Calculated properties

Within PET-MAD-S 1.6 (machine-learned potential), Mo3 Pt1 Se4 Te4 (space group R3m) is found to have an arithmetic mean of the Voigt and Reuss shear moduli of 30.91 GPa, an E_Hill of 79.64 GPa, a single-crystal elastic constant C11 of 110.9 GPa, a single-crystal elastic constant C12 of 41.56 GPa, a single-crystal elastic constant C13 of 38.43 GPa and a single-crystal elastic constant C33 of 105.9 GPa.

Within r²SCAN+D4, Te-site As (site 1 of 3) in Cd2 Hg2 S1 Te3 (space group Cm) (dopant: As, 16.7%) is found to have a theoretical E_LUMO − E_HOMO of 0.000 eV.

A neutral missing In atom (site 2 of 2) in Ga1 In2 N3 (space group P31m) (relative to the pure elements, supercell of 36 atoms) was studied in DFT (PBEsol), where its E_f equals 6.0 eV.

Within rVV10, ordered PtS0.75Te1.25 (space group P3m1) is found to have an average DOS within approximately ±0.4 eV of the Fermi level of 0.376 states/eV per atom.

Within DFT-LDA, a (100) slab of Cl1 La1 Se1 (space group Pnma) (slab thickness = 15.0 Å) is found to have an E_vac − E_VBM of 6.0 eV.

Ba2Cu2CoO2S2 (space group I4/mmm) was studied in r²SCAN+rVV10 (remark: doubtful), where its spin polarization P close to the Fermi level equals -68.76 %.

Within MS-B86bl, a neutral Ta vacancy (site 4 of 5) in Hf2Ta5MoC6 (space group P1) (28-atom cell, from the pure elements) (remark: doubtful: it includes the strain energy of another functional's geometry) is found to have an E_f of 5.1 eV.

Within rev-vdW-DF2, MAX-phase V2GaC is found to have a theoretical band gap of 0.0 eV.

Within optPBE-vdW, a neutral missing Mg atom in Ga2 Mg1 Nb1 (space group P4/mmm) (32-atom supercell) is found to have an average DOS within approximately ±0.4 eV of the Fermi level of 0.513 states/eV per atom.

Al substituting for Mg in BaMgSi (space group Pnma) (1 in 8) was studied in HSE06 hybrid DFT, where its theoretical maximum gap around the Fermi energy equals 0.244 eV and its theoretical E_LUMO − E_HOMO equals 0.000 eV.

A (0001) slab of Fe2 Ga3 (space group P-3m1) (slab thickness = 14.6 Å) was studied in HSEsol, where its net spin moment equals 1.1 μ_B/atom.

Within r2SCAN meta-GGA, the (010) surface of CaYCuTe3 (space group P21/m) (4.2 Å film) is found to have an E_vac − E_VBM of 5.1 eV.